Simulation summary

DFT (LDA) run on Cl2 Mn2 S1 [#12], substitutional Fe on the Mn site, substituted fraction x = 1/12 finished: theoretical HOMO-LUMO energy gap ΔE_HL = 0.000 eV
PET-OMat-S (machine-learned potential) run on Ge2 Hg1 Ni8 Zn5 [#65] finished: atomic volume = 12.6 Å³ per atom